Simulation summary

AlBNP (11-20) (P3m1) (6.3 Å film) was studied in rev-vdW-DF2 (remark: doubtful: it includes the strain energy of another functional's geometry), where its surface energy equals 1.51 J/m2.

Within PBE+D3, the (111) surface of antifluorite K2Se (Fm-3m) (8.6 Å film) is found to have an ionization energy of 3.36 eV.

Within r²SCAN+D4, Na2H6SeSO10 (P1) (remark: doubtful) is found to have a hole mass (harmonic mean over directions) of 7.979 m_e.

Within PBEsol, Pb2ZrTiO6 (Fm-3m) is found to have a volume of 13.1 Å³/atom.

Within HSE06@PBE, Li2LuBiS4 (C2/m) is found to have a calculated smallest direct gap of 3.122 eV.

Ga4Se3S (P3m1) was studied in HSE06@PBE, where its calculated widest gap near the Fermi level equals 1.866 eV and its calculated gap between filled and empty levels equals 1.866 eV.

Within HSE06@PBE, GaBP2 (P3m1) is found to have a calculated smallest direct gap of 1.851 eV.

Within LAK, a neutral P vacancy defect (next to 6 Nb) in TaNb2P3 (P-6m2) (24-atom cell, from the pure elements) (remark: doubtful: it includes the strain energy of another functional's geometry) is found to have a defect formation energy of 3.92 eV.

A neutral Cr vacancy defect in a sheet of CrOCl (24-atom cell) was studied in LDA (remark: doubtful), where its work function equals 6.41 eV.

MgSn2O5 (Cmcm) was studied in PBE+D3(BJ), where its calculated smallest direct gap equals 2.008 eV.

Within LDA, ScInN2 (Pmmn) is found to have a lattice constant a of 3.215 Å, a lattice constant b of 4.523 Å, a lattice constant c of 6.341 Å, a density of 6.763 g/cm³, a mean distance to the nearest neighbour of 2.218 Å and a shortest distance between two atoms of 2.181 Å.

Pb2ZrHfO6 (R3m) was studied in PBE, where its volume equals 14.8 Å³/atom.

Mg2LuB6 (Cmmm) was studied in PET-OMAD-S (machine-learned potential), where its energy of formation equals -0.30 eV/atom.

A 2D form of BiSbTe3 (P2/m) (2 layers) was studied in r²SCAN+D3(BJ), where its ionization energy equals 4.88 eV.

Within PBE, Cd2Zn2SiGeS8 (C2/m) is found to have a volume of 20.4 Å³/atom.

MnP-type RhGe (0 0 1) (13.0 Å film) was studied in PET-OMat-S (machine-learned potential), where its surface energy equals 1.38 J/m2.